r2SCAN predicts that TlMgCsF4 in I4mm, No. 107 has a hole mass (harmonic mean over directions) of 1.271 m_e.
RS-DDH predicts that BiRhZr in F-43m, No. 216 has a calculated smallest direct gap of 1.471 eV.
rVV10 gives SnZrHfS6 in R3, No. 146 a calculated band gap of 0.3 eV.
PBEsol gives BaGe2 in R-3m (remark: doubtful) a resistivity from phonons at 300 K (in the basal plane) of 62.81 μΩ cm, a resistivity from phonons at 300 K (along c) of 34.32 μΩ cm, an electron-phonon coupling constant λ of 0.119 and an electrons' mean free path at 300 K of 14.46 nm.